Simulation summary

compound	system	method	remark	result
Si(100) 2×1 with both atoms of every dimer bearing one Cl	etch step (*Ge)2SiCl2 + Cl2(g) → (*Ge)SiCl3 + *GeCl (Cl2 breaking the Si-Ge back bond; once the site has reacted with 1 Cl2; Ge in place of three of the site's Si neighbours), 1.18 nm² supercell	transition-state theory on RPBE//r²SCAN+rVV10	r2SCAN+rVV10 missed its lab check on barriers; a lower path may exist; includes the strain of a crowded layer	log10 of the reaction rate per free site (s⁻¹) from the gas at 1 Torr and 25 °C -20.3; log10 of the reaction rate per free site (s⁻¹) from the gas at 1 Torr and 250 °C -10.6; log10 of the reaction rate per free site (s⁻¹) from the gas at 1 Torr and 600 °C -5.3
hydroxylated α-quartz SiO2(0001) surface with a geminal silanol density of 9.7 OH/nm²	etch step (*O)SiF3 + HF(g) → *OH + SiF4(g) (HF breaking the last Si-O back bond; once the site has reacted with 1 HF), 1.44 nm² supercell	transition-state theory on HSE06-D3(BJ)//r²SCAN+rVV10	r2SCAN+rVV10 missed its lab check on barriers; a higher saddle may lie on the way	log10 of the reaction rate per free site (s⁻¹) from the gas at 1 Torr and 25 °C -15.8; log10 of the reaction rate per free site (s⁻¹) from the gas at 1 Torr and 250 °C -8.4; log10 of the reaction rate per free site (s⁻¹) from the gas at 1 Torr and 600 °C -4.4; log10 k (k in s⁻¹) at 25 °C, starting from the adsorbed state -13.0; log10 k (k in s⁻¹) at 250 °C, starting from the adsorbed state -2.4; log10 k (k in s⁻¹) at 600 °C, starting from the adsorbed state 3.2
(100) surface of Si0.5Ge0.5 in the 2×1 reconstruction with one H at each end of every dimer	etch step (*Si)2Ge(OH)2 + H2O(g) → (*Si)Ge(OH)3 + *SiH (H2O breaking the Ge-Si back bond; once the site has reacted with 1 H2O), cleavage of the 2.41 Å bond of the Ge initially coordinated by O at 1.79 and 1.80 Å and Si at 2.40 and 2.41 Å, cell area 1.22 nm²	transition-state theory on HSE06-D3(BJ)//r²SCAN+rVV10 with a CCSD(T) cluster correction	r2SCAN+rVV10 missed its lab check on barriers; one random arrangement of the alloy	log10 of the reaction rate per free site in s⁻¹ from the gas phase at 1 Torr and 25 °C -22.9; log10 of the reaction rate per free site in s⁻¹ from the gas phase at 1 Torr and 250 °C -12.4; log10 of the reaction rate per free site in s⁻¹ from the gas phase at 1 Torr and 600 °C -6.6; log₁₀ of the surface reaction rate constant k (s⁻¹) from the adsorbed state at 25 °C -18.8; log₁₀ of the surface reaction rate constant k (s⁻¹) from the adsorbed state at 250 °C -5.6; log₁₀ of the surface reaction rate constant k (s⁻¹) from the adsorbed state at 600 °C 1.5